DFT results

r2SCAN gives Li15MgCd4 in P4/mmm a magnetic moment per atom of 0.05 μB/atom.

r2SCAN+U gives triclinic Li4Cr3C6O18 in #2 a magnetic moment per atom of 0.32 μB/atom.